Calculated properties

| Crystal | Symmetry | Case | Method | Remark | Result |
|---|---|---|---|---|---|
| MoCl4 on Mo(321) with 12.6 preadsorbed NH per nm² | - | A = 1.11 nm² | r²SCAN+rVV10//rev-vdW-DF2 | the same calculation in rev-vdW-DF2 missed its lab check on clean surfaces; it may split as it lands | adsorption energy (negative if bound) -5.06 eV |
| sinoite (disilicon dinitride oxide) | - | C–N complex (C_{N}–N_{O}), charge -1, spin 1/2, about C1 symmetry, nucleus: O with 2 Si at 1.62 to 1.63 Å, 2.81 Å from the atom with the most spin | HSE06 | - | principal ¹⁷O hyperfine value (smallest in size) -3.53 MHz; principal ¹⁷O hyperfine value (middle in size) -3.59 MHz; principal ¹⁷O hyperfine value (largest in size) -13.6 MHz; core-polarization part of the isotropic ¹⁷O hyperfine coupling 2.46 MHz |
| the reaction AlCpI* → Al(Cp)* + I* on Al/Cu-terminated η2-CuAl(001) (axes b < c < a) | - | - | harmonic transition-state theory on rev-vdW-DF2 | this method missed its lab check on barriers; an adsorbate has partly split | log10 of the forward rate constant in s⁻¹ (200 °C) 8.3; log10 of the forward rate constant in s⁻¹ (300 °C) 8.8; log10 of the forward rate constant in s⁻¹ (400 °C) 9.1 |
| monoclinic InGaZnO4 (indium gallium zinc oxide) | P2/m, No. 10 | Li–W complex (Li_{Zn}–W_{In}), Ga and Zn ordered in rows, charge 0, spin 1, on the In site with 6 O at a mean 2.19 Å, about C1 symmetry, nucleus: W with 6 O at 1.98 to 2.13 Å, part of the defect and with the most spin | DD-PBE0 on HSE06 geometries | transition-metal guests' couplings missed their lab check; sensitive to the k-mesh; rough, as it's sensitive to the k-mesh; the orbital term is left out, and may be large; the isotropic part lacks core polarization | axial ¹⁸³W hyperfine coupling b (A∥ = a + 2b) 16.6 MHz |
| INT1 for F⁻-mediated Si–O bond cleavage in SiF3–OSi(OH)3 (SiO2 cluster model) in water | - | 6 further explicit waters, etchant at 1 mol/L, associative path; at this point: adduct | ωB97M-V/SMD//B3LYP-D4 | - | Si-O Wiberg bond order (bond to the leaving group) 0.70; intrinsic atomic orbital charge on the central Si 2.05 e; intrinsic atomic orbital charge on the leaving O -1.03 e |
| H2 adsorbed on Ir(211) precovered with 1.8 CH2CHCH2 per nm² | - | 1.09 nm² cell | rev-vdW-DF2 | this method missed its lab check on clean surfaces; it may split as it lands | adsorption energy (negative if bound) -0.09 eV |
| Pt on Si's site with added H near the interface of HfO2/SiO2 on Si0.75Ge0.25(001) strained to Si | - | 3.1 Å into the Si0.75Ge0.25 from interface 1, the upper (001) face of Si0.75Ge0.25 against SiO2 | r2SCAN | one site in one model; shallow levels aren't counted | stable charge with the Fermi level at the VBM of Si0.75Ge0.25 0.00 e; stable charge with the Fermi level at the CBM of Si0.75Ge0.25 -1 e |
| Se-substituted InGaZnO4 (R3m, 11.1% of the Ga sublattice, 1.4×10²¹ cm⁻³) | - | ordered uncharged dopants of point symmetry m, crystal with separate gallium and zinc layers, r2SCAN-optimized lattice of the undoped material, spin-orbit effects ignored | r2SCAN | not checked against measurements; another form is close in energy, and other methods may prefer it | magnetic moment per dopant 1 μB; magnetic moment on Se 0.42 μB; magnetic moment on Se's neighbors 0.28 μB |
| gas-phase protolysis MoH(NH2)Cp2 + NH3 → Mo(NH2)2Cp2 + H2 | - | - | transition-state theory with Eckart tunneling on PW6B95-D3(BJ)//ωB97X-D3(BJ) | the same calculation in ωB97M-V missed its lab check on rates | log10 of the rate constant in cm³ molecule⁻¹ s⁻¹ (100 °C, high-pressure limit) -40.2; log10 of the rate constant in cm³ molecule⁻¹ s⁻¹ (200 °C, high-pressure limit) -34.6; log10 of the rate constant in cm³ molecule⁻¹ s⁻¹ (300 °C, high-pressure limit) -30.8; log10 of the rate constant in cm³ molecule⁻¹ s⁻¹ (400 °C, high-pressure limit) -28.2 |
| hydroxylated monoclinic HfO2(-111) surface bearing 2.3 terminal OH and 2.3 bridging OH per nm² | - | reaction O-SiH(NMe2)2* + H2O → O-SiH(NMe2)(OH)* + HNMe2 (co-reactant's ligand exchange; following O-H* + SiH(NMe2)3 → O-SiH(NMe2)2* + HNMe2; the grafted Si is bonded to one O of the surface), simulation cell of area 1.31 nm² | rev-vdW-DF2//r²SCAN+rVV10 | r2SCAN+rVV10 missed its lab check on barriers; a higher saddle may lie on the way; the barrier may be largely the molecule's release from another site | activation barrier (from the adsorbed state) 1.07 eV; transition-state energy (relative to the separated reactants) -0.18 eV |
| amorphous 1:4:1 indium-gallium-zinc oxide | - | Ga atom (bonded to 4 O at 1.79 to 1.96 Å), sample 7, generated by quenching, no defect introduced | HSE06 on r²SCAN geometries | such values missed their lab check; a learned potential made the glass | quadrupole coupling C_Q of ⁷¹Ga 30.3 MHz |
| a single Ru adatom at an A step (with a square microfacet) of Hf(0001) | - | - | transition-state theory on RPBE with PBEsol's prefactor | the same calculation in r2SCAN+rVV10 missed its lab check on barriers; the slab's magnetism may be an artefact | rate per path of hopping along the step's foot (25 °C) 0.0084 s⁻¹; rate per path of hopping along the step's foot (100 °C) 7.3 s⁻¹; rate per path of hopping along the step's foot (250 °C) 16000 s⁻¹; rate per path of hopping along the step's foot (400 °C) 1.2e+06 s⁻¹ |
| one He atom on free-standing pristine hexagonal bilayer SiO2 | - | at the transition state for passing through | r²SCAN+rVV10 | - | widening of the opening (mean in-plane move of the nearest O atoms away from the guest) 0.01 Å; widening of the opening (mean in-plane move of the nearest Si atoms away from the guest) 0.00 Å |
| thermal Pt ALD recipe on Pt(111) with Pt(CH3)2(cycloocta-1,5-diene) dosed first and CH3CH2OH second | - | doses: 10 Pa for 2 s then 100 Pa for 10 s, with 5 s purges, cod: 1,5-cyclooctadiene | a mean-field microkinetic model on RPBE//rev-vdW-DF2 (worse than guessing on published processes) | this model missed its lab check; the precursor already loosens a ligand as it lands; the model has no sink for the precursor's carbon, so any that stays limits growth; no growth of Pt; that may be false, as this functional puts deposition too far uphill | net Pt growth per cycle (100 °C) 0.00 atoms/nm²; net Pt growth per cycle (200 °C) 0.00 atoms/nm²; net Pt growth per cycle (300 °C) 0.00 atoms/nm²; net Pt growth per cycle (400 °C) 0.00 atoms/nm² |
| O-vacancy defect near the interface between HfO2 and GaN(0001) | - | depth 1.5 Å in a-HfO2 from interface 2 with the N face (000-1) of GaN, site with 3 Hf neighbours, EF = EV(GaN), referenced to isolated O2 molecules | HISS | one site in one model; not checked against measurements | formation energy (charge +1) 3.73 eV; formation energy (charge -1) 10.65 eV; formation energy (charge -2) 15.21 eV |
| the reaction Ru(CH2CHCHCH2)(PhEt)(g) + 4 CH3OH(g) → Ru(s) + 6 C2H4(g) + 4 HCHO(g) | - | PhEt: ethylbenzene | rev-vdW-DF2 | this method missed its lab check, putting depositions too far uphill | electronic reaction energy 5.70 eV; reaction free energy with each gas at 1 bar (200 °C) 1.09 eV; reaction free energy with each gas at 1 bar (300 °C) 0.28 eV; reaction free energy with each gas at 1 bar (400 °C) -0.53 eV |
| sphalerite zinc monoselenide | - | substitutional As on the Se site (As_{Se}), M_tot = 0 μ_B at q = +1, M_tot = 1 μ_B at q = 0 | r2SCAN | one charge would lose its carrier to a band; this method missed its lab check | transition level above valence band (+1/0) -0.36 eV; transition level below conduction band (+1/0) 2.23 eV |
| nitrogen substituting for oxygen near the interface of amorphous Al2O3 on amorphous InGaZnO4 | - | in the amorphous InGaZnO4, 0.2 Å away from interface 1 | HSE06 | one site in one model; the glass itself may hold the carrier; includes a wider rearrangement of the stack; its depth differs with its charge; this method missed its lab check | transition level above valence band of amorphous InGaZnO4 (+5/+4) 1.93 eV; transition level above valence band of amorphous InGaZnO4 (+5/0) 2.27 eV; transition level above valence band of amorphous InGaZnO4 (+4/-1) 2.33 eV |
| amorphous In-Ga mixed oxide with a molar In-to-Ga ratio of 2:1 | - | O atom (bonded to 2 In and 1 Ga; 3.61 Å from the defect) at interstitial H (charge -1; as H on metal; nearest metals Ga at 1.7 Å, In at 1.9 Å, In at 2.9 Å, In at 3.2 Å and Ga at 3.6 Å) | LAK on r²SCAN geometries | such values missed their lab check; a learned potential made the glass; usually not the lowest form at this charge | quadrupole coupling C_Q of ¹⁷O 5.10 MHz |
| bare Pd(111) | - | W atom (in C5O5W; bonded to 5 C, and to 2 Pd of the surface) of reacted W(CO)6 (split into C5O5W (on Pd) and CO (on Pd)), coverage 0.95 per nm² | r²SCAN ΔSCF on r²SCAN+rVV10 geometries | its lab check passed, but had no case like this; its calibration, in a metal, may not carry over; other products may be lower; less sure for a transition metal in a compound | core-level W 4f7/2 binding energy (from the Fermi level, calibrated to one measured line) 31.04 eV |
| amorphous In-Ga-Zn oxide (In:Ga:Zn = 2:3:1) | - | O atom (neighbours Ga at 1.80 Å (which has 5 O), In at 2.03 Å (6 O), In at 2.11 Å (6 O); 3.92 Å from the defect) at an O vacancy (charge 0; the missing O was bonded to 1 In, 1 Ga and 2 Zn; nearest metals Ga at 1.3 Å, Zn at 1.8 Å, Zn at 1.9 Å, In at 2.4 Å and In at 3.3 Å), 1 eV broadening, energy scale calibrated to ZnO's measured peak | r²SCAN with half a core hole | such values missed their lab check; a learned potential made the glass | onset of the O K-edge absorption (where the cross-section reaches 0.25 Mb) 532.11 eV; centroid of the O K-edge absorption (over 528 to 548 eV) 539.28 eV; peak energy of the O K-edge absorption (1st of 2 peaks) 539.1 eV; peak energy of the O K-edge absorption (2nd of 2 peaks) 546.2 eV |
| orthorhombic ZrSi2 (zirconium disilicide) | Cmcm, No. 63 | Nb diffusion by exchange with a vacancy, replacing Zr, paired with a vacancy on the Zr sublattice, axis lengths c < a < b | RPBE on r²SCAN geometries | not checked against measurements | solute-vacancy binding energy (positive if they attract) 0.24 eV |
| the reaction Ni(acac)2(g) + Si2H6(g) → Ni(s) + 2 SiH3OC(CH3)(CHC(CH3)(O))(g) | - | acac: acetylacetonate | ωB97M-V with measured sublimation enthalpies | this method missed its lab check | reaction enthalpy at 298 K -1.39 eV |
| BH2 adsorbed on the Rh(211) surface with 1.7 preadsorbed acetylacetonate ligands per nm² | - | 1.78 nm² cell, acac: acetylacetonate | optB88-vdW//rev-vdW-DF2 | the same calculation in rev-vdW-DF2 missed its lab check on clean surfaces; an adsorbed state may be short-lived; the clean surface's cell may differ in width | change in adsorption energy from the clean surface (positive if weaker) 0.05 eV |
| CH3NHCH adsorbed on the Co/Si-terminated CoSi2(110) surface | - | - | rev-vdW-DF2 | - | shortest bond from adsorbate C to surface Si 1.87 Å; shortest bond from adsorbate C to surface Co 2.00 Å; shortest bond from adsorbate N to surface Co 2.06 Å; C-H bond length within the adsorbate 1.10 Å; longest C-N bond length within the adsorbate 1.47 Å; N-H bond length within the adsorbate 1.03 Å |
| reaction of adsorbed Al(CH3)3 with adsorbed ZrI4 to adsorbed Al(CH3)3I and adsorbed ZrI3 on Al-terminated D0₂₃-ZrAl3(110) | - | - | harmonic transition-state theory on r²SCAN+rVV10//rev-vdW-DF2 | the same calculation in rev-vdW-DF2 missed its lab check on barriers; close to its periodic image, so may depend on the cell's size; the path's real top is probably higher; only an estimate, as no saddle converged | log10 of the forward rate constant in s⁻¹ (200 °C, per site at unit coverages) -8.3; log10 of the forward rate constant in s⁻¹ (300 °C, per site at unit coverages) -4.9; log10 of the forward rate constant in s⁻¹ (400 °C, per site at unit coverages) -2.4 |
| clean TiN(100) surface after addition of 8.4 O/nm² | - | recoil ejection of TiO from the surface, Ti at z_top − 1.80 Å (z_top = highest atom), TiO kicked as one unit along the outward normal with its shared ligands, bonded to the surface via 5 Ti-N and 1 O-Ti, A = 0.71 nm², T = 0 K, 13.85 eV recoil, single trajectory | r²SCAN molecular dynamics | - | magnetic moment within the TiO's atomic spheres (at 83.65 fs) 0.98 μB; magnetic moment within the TiO's atomic spheres (at 104.53 fs) 1.03 μB; magnetic moment within the TiO's atomic spheres (at 124.18 fs) 1.07 μB; magnetic moment within the TiO's atomic spheres (at 152.25 fs) 1.12 μB; magnetic moment within the TiO's atomic spheres (at 183.1 fs) 1.14 μB |
| monoclinic BiSbTe3 | P2/m, No. 10 | substitutional Sn on the Bi site (Sn_{Bi}), ordered alloy | DD-RSH-CAM | - | distance from the Sn atom to its nearest neighbour, Te (charge -1) 3.06 Å; displacement of the Sn atom from the lattice site (charge -1) 0.02 Å |
| pristine (110) facet of Ta | - | ordered monolayer of the alkyne C8H6 (R-C≡CH → RCC* + ½ H2, R = phenyl), Γ = 5.21 molecules nm⁻², 2/cell | rev-vdW-DF2 | this kind of calculation missed its lab check | monolayer thickness (from the uncoated surface's top atom to the molecules', not counting H) 5.9 Å |
| diamond-cubic germanium | - | substitutional Nb dopant (Nb_{Ge}), at the measured lattice, charge -1, spin 1, about Td symmetry, nucleus: Nb with 4 Ge at 2.53 Å, part of the defect and with the most spin | PBEsol on HSE06 geometries | not checked against measurements | quadrupole coupling eQVzz/h of ⁹³Nb 0.00 MHz |
| amorphous SiO2 with fluorine, reconstructed | - | one impact of a neutral 5 eV O atom, projectile launched perpendicular to the surface, aimed to miss fluorine 1.4 Å deep by 0.56 Å and silicon 2.3 Å deep by 0.92 Å, 0 K substrate, depths taken from the highest host atom, negative above it | r²SCAN molecular dynamics | one trajectory, not a mean; a learned potential made the glass | depth of the projectile (at 1.2 fs) -1.40 Å; depth of the projectile (at 9.3 fs) -0.78 Å; depth of the projectile (at 17.8 fs) -0.15 Å; depth of the projectile (at 32.7 fs) 0.53 Å; depth of the projectile (at 47.7 fs) 1.14 Å; depth of the projectile (at 64 fs) 1.38 Å |
| cubic ordered ZnSe0.25S0.75 | P-43m, No. 215 | substitutional Re on the Zn site (Re_{Zn}), ordered alloy | r2SCAN | this charge state isn't settled | Bader charge of the Re atom (defect charge 0) 0.87 e |